Calculated properties

compound & space group & method & ρ$_{calc}$ [g/cm^3] & energy relative to competing phases [meV/atom] & cohesive energy of the solid [eV per atom] & lab value \\
\hline
orthorhombic Ag$_2$GeS$_3$ & #36 & r2SCAN+rVV10 & 4.85 & 13 & 3.55 & density 4.828 g/cm³ (orthorhombic, calculated from lattice parameters, X-ray) \\